First-principles data

When TiRu2Ni (P4/mmm) is calculated with BEEF-vdW, the E_f is -0.30 eV/atom. We ran LDA on TaNbO (P4mm) (remark: doubtful: it includes the strain energy of another functional's geometry) and found that its E_f is -1.33 eV/atom. We ran HSE06 on La2Rh3Al (R-3m) and found that its E_f is -1.03 eV/atom. When HfZrGe2O8 (Pm) is calculated with MS2 (remark: doubtful: it includes the strain energy of another functional's geometry), the E_f is -2.62 eV/atom.